Calculated properties

Compound	Symmetry	Method	Result
Co1 H6 Mg1 Na1	F$\bar{4}$3m	r²SCAN	field gradient Vzz (Na) 0.00 ×10²¹ V/m²; field gradient Vzz (Mg) 0.00 ×10²¹ V/m²; field gradient Vzz (Co) 0.00 ×10²¹ V/m²; field gradient Vzz (H) 1.03 ×10²¹ V/m²; field gradient's asymmetry (H) 0.05; quadrupole coupling size (H) 0.071 MHz
Fe9 La2 Y1	R$\bar{3}$m	r²SCAN	field gradient Vzz (La) -13.2 ×10²¹ V/m²; field gradient's asymmetry (La) 0.00; quadrupole coupling size (La) 66.0 MHz; highest NQR line (La) 14.1 MHz; field gradient Vzz (Y) 8.53 ×10²¹ V/m²; field gradient's asymmetry (Y) 0.00
Fe1 Mn2 N1 Zn1	P4/mmm	r²SCAN	field gradient Vzz (Mn) -5.90 ×10²¹ V/m²; field gradient's asymmetry (Mn) 0.20; quadrupole coupling size (Mn) 47.0 MHz; highest NQR line (Mn) 14.0 MHz; field gradient Vzz (Fe) -4.36 ×10²¹ V/m²; field gradient's asymmetry (Fe) 0.38
Co1 Ga1 O6 Te1	C2/c	r2SCAN+U	field gradient Vzz (Co) 20.7 ×10²¹ V/m²; field gradient's asymmetry (Co) 0.06; quadrupole coupling size (Co) 210 MHz; highest NQR line (Co) 45.0 MHz; field gradient Vzz (Ga) 2.34 ×10²¹ V/m²; field gradient's asymmetry (Ga) 0.13